{"compound": "AgAu2", "space_group": "Immm", "system": "single barium impurity atom", "method": "r2SCAN meta-GGA", "heat of solution of Ba on Au's site [eV]": 0.27, "heat of solution of Ba on Au's site at saturation [eV]": 2.98, "change of volume by one atom of Ba on Au's site [Å³]": 22.8}